DFT results

Within r²SCAN+rVV10, the band of the symmetric C-H stretch of CH3 bonded to Si (3 modes per cell) at the reacting site after the step O-H* + SiMe3Cl → O-SiMe3* + HCl on a-SiO2 terminated by OH at an areal density of 4.1 nm⁻² (1.5 nm² cell) (remark: such values missed their lab check in r2SCAN+rVV10; one small patch, and a learned potential made the glass; the product may have lower forms) is found to have a harmonic wavenumber of the band's lowest mode of 2994 cm-1 and a harmonic wavenumber of the band's highest mode of 3018 cm-1.